atomic Ir adsorbed on Al/Ir-terminated IrAl(110) precovered with 4.9 AlCl per nm², cell cross-section 1.02 nm^2
functional: rev-vdW-DF2
remark: the layer rearranges into a higher form than its reference, and a lower one may exist
minimum adsorbate–surface Ir–Al distance: 2.48 Å
minimum Ir-Ir bond length between adsorbate and surface: 2.82 Å